{"compound": "NiPt2", "space_group": "#164", "method": "HSE06 hybrid DFT", "computed electronic band gap [eV]": 0.0}
{"compound": "half-Heusler ZrCoAs", "method": "r2SCAN meta-GGA", "cell volume per atom [Å³ per atom]": 16}
{"compound": "MgTi2Ir2CuAl2", "space_group": "#115", "method": "r2SCAN meta-GGA", "interband contribution to ε2 at 3 eV": 15, "interband contribution to ε2 at 5 eV": 13}
{"compound": "molybdenum difluoride dioxide", "space_group": "#63", "method": "r²SCAN+rVV10", "electron mass parallel to the a-axis [m₀]": 0.66, "electron effective mass along [010] [m₀]": 0.67}
{"compound": "C15H18O3S", "space_group": "P21", "method": "r²SCAN+rVV10 shifted to the HSE06 gap", "n(0)": 1.72, "optical dielectric constant": 2.94, "index of refraction n for 589 nm light": 1.75, "long-wavelength birefringence": 0.079, "589 nm birefringence": 0.089, "νd": 31}
{"compound": "PdGeTe3", "space_group": "#12", "method": "r²SCAN+rVV10", "Pugh ratio (K/G)": 1.80, "compressional wave velocity [km/s]": 2.63, "shear sound velocity [km/s]": 1.48, "average sound velocity [km/s]": 1.65, "Debye temperature (ΘD) [K]": 158, "theoretical minimum κL [W/m·K]": 0.32}
{"compound": "Zr6ZnSn2", "space_group": "P-62m", "method": "r2SCAN meta-GGA", "principal EFG component Vzz at the Zn site [×10²¹ V/m²]": -1.79, "asymmetry parameter of the electric field gradient at Zn": 0.00, "abs(CQ) for Zn [MHz]": 5.29, "maximum zinc nuclear quadrupole resonance (NQR) frequency [MHz]": 1.59, "principal EFG component Vzz at the Sn site [×10²¹ V/m²]": 10.3, "asymmetry parameter of the electric field gradient at Sn": 0.00}
{"compound": "NaLiHfCl6", "space_group": "#163", "method": "r²SCAN+rVV10", "hole effective mass mh* in the (001) plane [m₀]": 18, "effective hole mass along the crystallographic c axis [m₀]": 1.7}
{"compound": "Cu3TaTe3S", "space_group": "#160", "method": "r²SCAN+rVV10", "Bader volume averaged over Cu sites [Å³]": 15.5, "Bader volume averaged over Ta sites [Å³]": 15.4, "Bader volume averaged over Te sites [Å³]": 35.5, "Bader volume averaged over S sites [Å³]": 26.6}
{"compound": "ScRuGa3", "space_group": "#221", "method": "r2SCAN meta-GGA", "shear modulus G [GPa]": 63.8, "Young's modulus [GPa]": 165, "Poisson coefficient": 0.29, "crystal density [g/cc]": 7.37, "bulk modulus (K) [GPa]": 131, "universal elastic anisotropy index": 1.2}
{"compound": "NaNpO2(CO3)", "space_group": "Pmn21", "method": "r²SCAN+U", "energy above hull (E_hull) [meV atom⁻¹]": 0.0, "crystal density [g/cc]": 5.14}
{"compound": "AcH(CN2)", "space_group": "Cmcm", "method": "r2SCAN meta-GGA", "electron DOS mass mde [m₀]": 1.3, "effective DOS Nc (T = 300 K) [cm⁻³]": 3.8e+19, "splitting between the lowest and second-lowest conduction bands [eV]": 0.29, "hole effective mass mp* [m₀]": 1.5, "m*_DOS,h [m₀]": 4.9, "effective density of states at the valence band edge at 300 K [cm⁻³]": 2.7e+20}
{"compound": "LaHfZrIr2", "space_group": "#119", "method": "r2SCAN meta-GGA", "number of 4d electrons per zirconium atom in filled states": 3.0, "centroid of the occupied Zr 4d PDOS (EF = 0) [eV]": -2.39, "number of 5d electrons per iridium atom in filled states": 7.9, "centroid of the occupied Ir 5d PDOS (EF = 0) [eV]": -3.06}
{"compound": "Zr2Ni", "space_group": "#62", "method": "r2SCAN meta-GGA", "average interband dielectric loss factor ε″ over the 800–2500 nm band": 38}
{"compound": "HfAgGe2", "space_group": "P4/nmm", "method": "r2SCAN meta-GGA", "formation energy [eV per atom]": -0.3}
{"compound": "Rb2NaTiF6", "space_group": "#71", "method": "HSE06 hybrid DFT", "computed Eg (direct) [eV]": 3.26}
{"compound": "Mg5Ag", "space_group": "R32", "method": "r2SCAN meta-GGA", "reflectivity (450 nm) [%]": 88, "reflectivity (550 nm) [%]": 88, "reflectivity (633 nm) [%]": 87, "reflectivity (650 nm) [%]": 87}
{"compound": "HfTiCSe", "space_group": "P-3m1", "method": "r2SCAN meta-GGA", "interband contribution to ε2 at 0.5 eV": 49, "interband contribution to ε2 at 0.75 eV": 41, "interband contribution to ε2 at 1 eV": 34, "interband contribution to ε2 at 1.25 eV": 27, "interband contribution to ε2 at 1.5 eV": 22, "interband contribution to ε2 at 2 eV": 12}
{"compound": "LaYO2", "space_group": "#166", "method": "r2SCAN meta-GGA", "bulk modulus K [GPa]": 99}
{"compound": "half-Heusler GdAuPb", "method": "HSE06 hybrid DFT", "computed electronic band gap [eV]": 0.0}
{"compound": "HoAuO3", "space_group": "P21/m", "method": "HSE06 hybrid DFT", "remark": "4f levels left out", "computed Eg (direct) [eV]": 2.70, "computed E_gap with SO coupling [eV]": 2.66, "computed lowest direct bandgap including spin-orbit interaction [eV]": 2.76}
{"compound": "Cs4SrPu3O12", "space_group": "#229", "method": "HSE06 hybrid DFT", "computed Eg (direct) [eV]": 2.06}
{"compound": "Li2ScInS4", "space_group": "#10", "method": "r2SCAN meta-GGA", "cell volume per atom [Å³ per atom]": 18}
{"compound": "KVMoF6", "space_group": "#149", "method": "r²SCAN+U", "net magnetization [μB per atom]": 0.0}